Simulation summary

MS-B86bl gives FeIn2Se4 in I-42m a maximum atom-resolved spin moment of 3.388 μB.

r²SCAN predicts that the (001) surface of Mo4AlS8 in I-4m2 (9.7 Å film) has a maximum atom-resolved spin moment of 0.228 μB.

HSE predicts that tetragonal VGeO$_{4}$ (110) in I4$_{1}$md (6.6 Å thin film) has a maximum atom-resolved spin moment of 1.043 μB.

LDA gives a thin film exposing the (101) face of CaCoSb$_{2}$ (ca. 8 Å thick, in the ordered crystal's own setting) (remark: doubtful) a maximum atom-resolved spin moment of 0.000 μB.